Computed values

Formula, Space group, System, Theory, Remark, Electron affinity [eV]
rhombohedral AgBr3, "R-3m, no. 166", "(11-20) slab, 6.3 Å film", r²SCAN, -, 5.5
tetragonal CrBaO4, "I41/amd, no. 141", "(100) slab, 3.9 Å film", HSE06, -, 3.3
orthorhombic Pd2S3, "Pmmn, no. 59", "atomically thin sheet, 2 layers", rVV10, -, 4.9
CuGa2AsTe2, -, "(100) film, about 10 Å thick (on the ordered crystal's own axes), with Bi for the outermost As", r²SCAN, -, 3.9
tetragonal BaLi2SiTe4, "I-42m, no. 121", "(100) slab, 15.0 Å film", r²SCAN, -, 4.2
tetragonal NbGaSr2O6, "I4/m, no. 87", "(100) slab, 11.1 Å film", HSE06, -, 2.5
orthorhombic ordered CdS0.5Te0.5, "Pmn21, no. 31", "(100) slab, 8.7 Å film", BLYP+D3, -, 3.6
Sb2Se3, -, "S-on-Se substitution (S(Se)) (site 1 of 2) in a sheet, 1 in 18", HSE06, doubtful: the result may have an error that comes from the set-up or the analysis, 3.7